| Crystal | Theory | Remark | Result |
|---|---|---|---|
| coherently strained Ru on Pd(100) | rev-vdW-DF2 | the same calculation in r2SCAN+rVV10 missed its lab check on wetting | formation energy per atom of monolayer 1 relative to the unstrained bulk metal (negative = wetting) 1.13 eV; differential formation energy per atom of monolayer 2 (reference: unstrained bulk metal) -0.25 eV; differential formation energy per atom of monolayer 3 (reference: unstrained bulk metal) 0.38 eV; Δγ for the first monolayer, bulk-metal reference 2.35 J/m^2; energy released per atom on forming the first monolayer from free gas-phase atoms (positive if exothermic) 6.03 eV; energy per atom to bury the first monolayer beneath the top substrate layer -0.79 eV |
| coherently strained Ag on Ir(111) | RPBE | the same calculation in r2SCAN+rVV10 missed its lab check on wetting | formation energy per atom of monolayer 1 relative to the unstrained bulk metal (negative = wetting) -0.15 eV; differential formation energy per atom of monolayer 2 (reference: unstrained bulk metal) 0.08 eV; differential formation energy per atom of monolayer 3 (reference: unstrained bulk metal) 0.12 eV; Δγ for the first monolayer, bulk-metal reference -0.37 J/m^2; energy released per atom on forming the first monolayer from free gas-phase atoms (positive if exothermic) 2.17 eV; energy per atom to bury the first monolayer beneath the top substrate layer 0.88 eV |
| coherently strained Co on Ni(111) | rev-vdW-DF2 | the same calculation in r2SCAN+rVV10 missed its lab check on wetting | formation energy per atom of monolayer 1 relative to the unstrained bulk metal (negative = wetting) 0.11 eV; Δγ for the first monolayer, bulk-metal reference 0.33 J/m^2; energy released per atom on forming the first monolayer from free gas-phase atoms (positive if exothermic) 5.06 eV; energy per atom to bury the first monolayer beneath the top substrate layer -0.15 eV |
| zinc film strained to the in-plane lattice constant of monolayer WS2 | rev-vdW-DF2 | the same calculation in r2SCAN+rVV10 missed its lab check on wetting; a layer relaxed to another structure in this method | formation energy per atom of monolayer 1 relative to the unstrained bulk metal (negative = wetting) 0.66 eV; differential formation energy per atom of monolayer 2 (reference: unstrained bulk metal) 0.28 eV; Δγ for the first monolayer, bulk-metal reference 1.22 J/m^2; energy released per atom on forming the first monolayer from free gas-phase atoms (positive if exothermic) 0.44 eV |
| coherently strained Al on Au(110) | r²SCAN+rVV10 | this method missed its lab check on wetting; includes a change of the substrate itself; a form with a torn or sheared substrate is lower | formation energy per atom of monolayer 1 relative to the unstrained bulk metal (negative = wetting) -0.80 eV; differential formation energy per atom of monolayer 2 (reference: unstrained bulk metal) 0.17 eV; Δγ for the first monolayer, bulk-metal reference -1.08 J/m^2; energy released per atom on forming the first monolayer from free gas-phase atoms (positive if exothermic) 4.54 eV; energy per atom to bury the first monolayer beneath the top substrate layer -0.07 eV |
| pseudomorphic Fe on Ti(0001) | rev-vdW-DF2 | the same calculation in r2SCAN+rVV10 missed its lab check on wetting; the slab's magnetism may be an artefact | formation energy per atom of monolayer 1 relative to the unstrained bulk metal (negative = wetting) 0.23 eV; differential formation energy per atom of monolayer 2 (reference: unstrained bulk metal) 0.43 eV; differential formation energy per atom of monolayer 3 (reference: unstrained bulk metal) 0.44 eV; Δγ for the first monolayer, bulk-metal reference 0.50 J/m^2; energy released per atom on forming the first monolayer from free gas-phase atoms (positive if exothermic) 4.80 eV; energy per atom to bury the first monolayer beneath the top substrate layer -0.24 eV |
| pseudomorphic Ni on Mo(100) | RPBE | the same calculation in r2SCAN+rVV10 missed its lab check on wetting | formation energy per atom of monolayer 1 relative to the unstrained bulk metal (negative = wetting) -0.44 eV; differential formation energy per atom of monolayer 2 (reference: unstrained bulk metal) -0.09 eV; differential formation energy per atom of monolayer 3 (reference: unstrained bulk metal) 0.36 eV; Δγ for the first monolayer, bulk-metal reference -0.70 J/m^2; energy released per atom on forming the first monolayer from free gas-phase atoms (positive if exothermic) 4.57 eV; energy per atom to bury the first monolayer beneath the top substrate layer 0.77 eV |
| pseudomorphic tantalum on a bare WC (0001) surface terminated by tungsten | rev-vdW-DF2 | the same calculation in r2SCAN+rVV10 missed its lab check on wetting | formation energy per atom of monolayer 1 relative to the unstrained bulk metal (negative = wetting) -0.07 eV; differential formation energy per atom of monolayer 2 (reference: unstrained bulk metal) 0.06 eV; differential formation energy per atom of monolayer 3 (reference: unstrained bulk metal) 0.10 eV; Δγ for the first monolayer, bulk-metal reference -0.16 J/m^2; energy released per atom on forming the first monolayer from free gas-phase atoms (positive if exothermic) 8.33 eV |